Crystal; Symmetry; System; Method; Result
monoclinic HfO2; -; C–La complex (CO–LaHf), charge 0, spin 1/2, on the O site with 4 Hf at a mean 2.20 Å, about C1 symmetry, nucleus: O with 4 Hf at 2.20 to 2.22 Å, 2.7 Å from the atom with the most spin; PBEsol on HSE06 geometries; "isotropic ¹⁷O hyperfine coupling a -4.62 MHz; axial ¹⁷O hyperfine coupling b (A∥ = a + 2b) -2.44 MHz; quadrupole coupling eQVzz/h of ¹⁷O 0.66 MHz; net spin on the atom (in its Voronoi cell) 0.015 electrons"
α-Al2O3; No. 167; Ga–Mg complex (GaAl–MgAl), charge +2, spin 3/2, about C1 symmetry, nucleus: O with 3 Al at 1.90 to 2.00 Å, with the most spin; DD-PBE0 on HSE06 geometries; "isotropic ¹⁷O hyperfine coupling a -20.9 MHz; axial ¹⁷O hyperfine coupling b (A∥ = a + 2b) -42.4 MHz; quadrupole coupling eQVzz/h of ¹⁷O -13.4 MHz; net spin on the atom (in its Voronoi cell) 0.843 electrons"
monoclinic ZrO2; No. 14; Mg–Y complex (MgZr–YZr), charge 0, spin 1/2, about C1 symmetry, nucleus: O with 1 O at 1.32 Å, 1 Mg at 2.30 Å and 1 Zr at 2.32 Å, with the most spin; DD-PBE0 on HSE06 geometries; "isotropic ¹⁷O hyperfine coupling a -36.8 MHz; axial ¹⁷O hyperfine coupling b (A∥ = a + 2b) -80.6 MHz; net spin on the atom (in its Voronoi cell) 0.452 electrons"